According to r²SCAN, Sr3Pd3Cu2 (Cmcm) has a permittivity at 633 nm (ε1) of -1.3 and a permittivity at 633 nm (ε2) of 12. According to r²SCAN, AgBiO(AsO4) (C2/c) has a permittivity at 633 nm (ε1) of 2.7 and a permittivity at 633 nm (ε2) of 1.2. At the r²SCAN level, Mg3Pt4B3 (I-43d) shows a permittivity at 633 nm (ε1) of 7.7 and a permittivity at 633 nm (ε2) of 31. According to r²SCAN, Ta4Nb5Rh (P4/mmm) has a permittivity at 633 nm (ε1) of -11 and a permittivity at 633 nm (ε2) of 19. According to r²SCAN, Sc5TiIr6 (Immm) has a permittivity at 633 nm (ε1) of -4.3 and a permittivity at 633 nm (ε2) of 15. At the r2SCAN+rVV10 level, IrBi4 (R-3m) shows a permittivity at 633 nm (ε1) of 12 and a permittivity at 633 nm (ε2) of 21. At the r²SCAN level, Mn4Co3Ni (P4/mmm) shows a permittivity at 633 nm (ε1) of 7.1 and a permittivity at 633 nm (ε2) of 16. At the r²SCAN level, Mo6AlSi (Pm-3) shows a permittivity at 633 nm (ε1) of 4.9 and a permittivity at 633 nm (ε2) of 33. According to r²SCAN, YMn2P2 (I4/mmm) has a permittivity at 633 nm (ε1) of 2.6 and a permittivity at 633 nm (ε2) of 17. At the r²SCAN level, Cu3ZnGe (R-3m) shows a permittivity at 633 nm (ε1) of -22 and a permittivity at 633 nm (ε2) of 23. At the r²SCAN level, ScPdZn (Cmcm) shows a permittivity at 633 nm (ε1) of -5.7 and a permittivity at 633 nm (ε2) of 11. At the r²SCAN level, Y2Ni3RhAs4 (P-4m2) shows a permittivity at 633 nm (ε1) of 0.43 and a permittivity at 633 nm (ε2) of 19. According to r²SCAN, ScTaRh6 (Fm-3m) has a permittivity at 633 nm (ε1) of -4.4 and a permittivity at 633 nm (ε2) of 24. According to r²SCAN, Hf5Si3 (I4/mcm) has a permittivity at 633 nm (ε1) of 5.6 and a permittivity at 633 nm (ε2) of 16. According to r²SCAN, Ba2Ge3Si (Fmmm) has a permittivity at 633 nm (ε1) of -0.81 and a permittivity at 633 nm (ε2) of 13. According to r²SCAN, LaY3Pt8 (P3m1) has a permittivity at 633 nm (ε1) of 3.1 and a permittivity at 633 nm (ε2) of 22. At the r²SCAN level, Y2Pd4Zn5 (Fmmm) shows a permittivity at 633 nm (ε1) of -7.4 and a permittivity at 633 nm (ε2) of 14. At the r²SCAN level, V2Ru5Si (Pbam) shows a permittivity at 633 nm (ε1) of 10 and a permittivity at 633 nm (ε2) of 49. According to r2SCAN+rVV10, AgIn3Sn2Se8 (R3m) has a permittivity at 633 nm (ε1) of 8.1 and a permittivity at 633 nm (ε2) of 3.8. According to r²SCAN, Y3PdGa3Ge2 (P-62m) has a permittivity at 633 nm (ε1) of 5.2 and a permittivity at 633 nm (ε2) of 23. At the r²SCAN level, Ti2TaZn (P4/mmm) shows a permittivity at 633 nm (ε1) of 6.4 and a permittivity at 633 nm (ε2) of 21. At the r²SCAN level, Ca4CuGa3 (Pmm2) shows a permittivity at 633 nm (ε1) of -7.3 and a permittivity at 633 nm (ε2) of 12. According to r²SCAN, Mg3PtAg (Cmcm) has a permittivity at 633 nm (ε1) of -12 and a permittivity at 633 nm (ε2) of 12. At the r²SCAN level, RhPt3Al (Cmcm) shows a permittivity at 633 nm (ε1) of -8.4 and a permittivity at 633 nm (ε2) of 31. At the r2SCAN+rVV10 level, Y4BiSb2Se (P2/m) shows a permittivity at 633 nm (ε1) of 9.8 and a permittivity at 633 nm (ε2) of 8.4. According to r²SCAN, Sc6Cu7Zn16 (Fm-3m) has a permittivity at 633 nm (ε1) of -6.5 and a permittivity at 633 nm (ε2) of 15. According to r²SCAN, PdAuO2 (P63/mmc) has a permittivity at 633 nm (ε1) of 7.7 and a permittivity at 633 nm (ε2) of 5.2. At the r²SCAN level, Ca2Rh12Si7 (P-3) shows a permittivity at 633 nm (ε1) of -3.2 and a permittivity at 633 nm (ε2) of 20. According to r²SCAN, Hf3Ni2Cu3 (P-62m) has a permittivity at 633 nm (ε1) of -0.82 and a permittivity at 633 nm (ε2) of 15. At the r²SCAN level, ScZrAg6 (C2/m) shows a permittivity at 633 nm (ε1) of -1.9 and a permittivity at 633 nm (ε2) of 11. According to r²SCAN, Ca2Ir3AlSi4 (P-4m2) has a permittivity at 633 nm (ε1) of -9.7 and a permittivity at 633 nm (ε2) of 13. According to r²SCAN, Zr2V3Co (R-3m) has a permittivity at 633 nm (ε1) of -6.9 and a permittivity at 633 nm (ε2) of 28.